DFT results

When the reaction Ti(C2H5)I3* → Ti(C2H4)I3* + H* on Al-terminated γ-TiAl(110) is calculated with harmonic transition-state theory on RPBE//rev-vdW-DF2 (remark: may include the slab's own magnetism; further bonds break past the saddle), the base-10 logarithm of the forward reaction rate constant in s⁻¹ at 200 °C is 5.0, the base-10 logarithm of the forward reaction rate constant in s⁻¹ at 300 °C is 6.4, the base-10 logarithm of the forward reaction rate constant in s⁻¹ at 400 °C is 7.4 and the log10 of the reverse rate coefficient in s⁻¹ per surface site at 300 °C, for unit coverages of the reacting species is 7.7.